Calculated properties

| Compound | Space group | Case | Theory | Remark | Result |
|---|---|---|---|---|---|
| BaMgSe2 | Pmmn | - | LDA | - | calculated bandgap energy 1.8 eV |
| rhombohedral NaNCO | R3m | at 5 GPa | r2SCAN+rVV10 | - | hole effective mass mh* harmonically averaged over directions 1.909 m_e |
| MgTe | R-3m | +2% uniaxial strain along [11-20] | vdW-DF | without LO-TO splitting | ω_max(Γ) 241 1/cm |
| cubic LiTiIrSn | F4̄3m | on the lattice of LiHfIrSn | HSE06 | - | calculated bandgap energy 1.7 eV |
| orthorhombic platinum diantimonide | Pnnm | - | SCAN+rVV10 | - | electronic density of states near the Fermi level (within about 0.2 eV) 0.196 states/eV per atom |
| rhombohedral BaIrZnIn | R3m | - | PBEsol | - | frequency of the lowest Γ-point optical mode (negative values denote imaginary frequencies) 64.11 1/cm; phonon-limited in-plane resistivity ρab at 300 K 38.81 μΩ·cm; phonon-limited electrical resistivity ρc at 300 K 95.40 μΩ·cm; EPC constant λ 0.553; electron mean free path at 300 K 4.561 nm |
| orthorhombic LaY₂C₃O₉F₃ | Amm2 | - | LDA | doubtful: it includes the strain energy of another functional's geometry | ΔH_mix relative to LaCO₃F (P6̄2m) and YCO₃F (P6̄2m) 8.650 meV per atom |
| cubic MnAu₂Ga | Fm3̄m | +2.4% uniaxial strain along [110], other dimensions held | LDA | - | electronic density of states near the Fermi level (within about 0.2 eV) 0.450 states/eV per atom; average Fermi velocity 7.233 10⁵ m/s; spin polarization P close to the Fermi level -18.22 %; largest single-site spin moment (m_max) 3.728 μ_B |
| trigonal GeSn₂C₃ | P3m1 | - | r2SCAN | - | crystal density 6.516 g/cm^3; average nearest-neighbour interatomic distance 2.082 angstrom; lattice parameter a 3.461 angstrom; length of lattice vector c 17.00 angstrom; mean Sn-site bond distance (CN = 4) 2.153 angstrom |
| Ga5AlSb6 | R3 | - | r2SCAN-L | - | hole effective mass mh* harmonically averaged over directions 0.084 m_e |
| Sc4As3Se | Pm-3m | - | optB86b-vdW | - | calculated bandgap energy 0.0 eV |
| orthorhombic MgSiSb₂ | Pna2₁ | - | PBEsol | doubtful | low-frequency dielectric constant 14 |